DFT results

When Ag2SrTe2 (space group No. 15) is calculated with PBEsol, the relative energy E_rel (reference: P-3m1 structure) is 80.95 meV/atom.
When Hf2BAs (space group No. 63) is calculated with AM05 (remark: doubtful: it includes the strain energy of another functional's geometry), the formation energy is -0.79 eV atom⁻¹.
We ran PBEsol on ZrCuF6 (space group No. 2) and found that its V/N is 14.9 Å3/atom.
We ran PET-MAD-S 1.6 (machine-learned potential) on InKS2 (space group No. 5) and found that its arithmetic mean of the Voigt and Reuss shear moduli is 6.40 GPa, its Young's modulus (Voigt–Reuss–Hill average) is 16.63 GPa, its Voigt-Reuss-Hill Poisson ratio ν_VRH is 0.300, its longitudinal wave velocity of the polycrystalline aggregate is 2.930 km/s, its speed of sound (shear waves, polycrystal) is 1.566 km/s and its Debye temperature derived from elastic moduli is 159.7 K.